DFT results

Within PBE, ordered Ta0.5Nb0.5C (P-6m2) is found to have a bulk modulus of 310 GPa.
Within PBEsol, Si substituting for Bi (4-fold site) in a sheet of Bi2OS2 (1 in 8) (remark: doubtful) is found to have a net spin moment of the cell of 0.226 μB and a largest spin moment on one atom of 0.047 μB.
Within PBE, BaEuO2 (barium europium oxide) (P4/mmm) is found to have a net magnetic moment of 1.75 μB/atom.
Within r²SCAN, ordered K0.5Rb0.5SrCl3 (Cmmm) is found to have a formation energy of -2.56 eV/atom.
Within PBE, SnBi2Se3 (Immm) is found to have a density of states within about 0.4 eV of the Fermi level of 0.474 states/eV per atom.
Within PBEsol, CoPt2Ni intermetallic (Pmmm) is found to have a bulk modulus of 254 GPa.
Within PBEsol, rutile-type zirconium dioxide(001) (6.5 Å film) is found to have a mean distance to the nearest neighbour of 1.954 Å, a distance between the film's outermost nuclei of 5.001 Å and a shortest distance between two atoms of 1.933 Å.
Within PBE+D3(BJ), a neutral tin monovacancy (VSn) (next to 1 Ge and 3 Sn) in ordered Ge0.125Sn0.875 (P-43m) (32-atom cell, Sn-rich) (remark: doubtful) is found to have a formation energy of 1.63 eV.
Within HSE06, the (11-20) facet of MgZn2Te3 (magnesium zinc telluride) (P3m1) (8.9 Å film) is found to have an ionization energy of 5.98 eV.
sulphur (Pbam) was studied in PBEsol+D3, where its density of states within about 0.4 eV of the Fermi level equals 0.430 states/eV per atom.
A15 V3Ir (Pm-3n) was studied in LDA, where its lattice constant a equals 4.698 Å. Experimentally, it has a = 4.788 Å (A15).
diamond-cubic germanium(111) (Fd-3m) (10.0 Å film, hydrogen-capped) was studied in r²SCAN (remark: doubtful: it includes the strain energy of another functional's geometry), where its surface energy relative to the bulk and H2 molecules equals 0.289 J/m².
Within PET-OMat-S (machine-learned potential), Mo3Ge2Si4 (C2/m) is found to have a lowest optical phonon at the zone centre (negative if imaginary) of 150.1 cm⁻¹.
A slab model of the (11-20) surface of ordered In0.5Al0.5N (about 8 Å thick (on the ordered crystal's own axes), with Y for the outermost In) was studied in PBEsol, where its electron affinity equals 2.22 eV.
Within SevenNet-l3i5 (machine-learned potential), a neutral C vacancy (4-fold site) in Al6C3N2 (R-3m) (33-atom cell, from the pure elements) is found to have a formation energy of 1.81 eV.
The (11-20) facet of MnVN2 (manganese vanadium nitride) (R-3m) (4.3 Å film) was studied in PBE (remark: doubtful), where its largest spin moment on one atom equals 3.291 μB.
Within PBEsol, ordered Pb2SnSe0.5S0.5Te2 (Cm) (remark: doubtful: the cell and its end members may not have kept one structure) is found to have an energy of mixing from Pb2SnSeTe2 and Pb2SnSTe2 in the Cm structure of 0.096 meV/atom.
Within PBE, ordered Ta0.25Nb0.75As0.25P0.75(010) (Cm) (5.0 Å film) is found to have a calculated band gap of 0.00 eV.
Within MEAM (force field), cobalt(111) (Fm-3m) (22.1 Å film) is found to have a surface energy of 2.09 J/m2. As measured, Co (Fm-3m) has a mean surface energy of 1.95 J/m² (solid at melting point).
Within LDA, In3P2As (P-3m1) is found to have a density of states within about 0.4 eV of the Fermi level of 0.461 states/eV per atom.
The (100) facet of TaVO5 (tantalum vanadium oxide) (Pmn2_1) (7.5 Å film) was studied in PET-MAD-S 1.6 (machine-learned potential), where its surface energy equals 0.45 J/m2.
Within PBE, scheelite-type YVO4 (I41/a) is found to have a calculated smallest direct gap of 2.724 eV. Experiment gives YVO4 (I41/amd) a band gap of 3.8 eV.
Substitutional magnesium on the scandium site (MgSc) (4-fold site) in ordered ScGa0.5Al0.5O3 (Cm) (25% Mg) was studied in optB88-vdW, where its net spin moment of the cell equals 0.999 μB and its largest spin moment on one atom equals 0.469 μB.
The (010) facet of Fe5Co intermetallic (Cmmm) (8.0 Å film) was studied in PBE, where its mean distance to the nearest neighbour equals 2.435 Å, its distance between the film's outermost nuclei equals 6.096 Å and its shortest distance between two atoms equals 2.373 Å.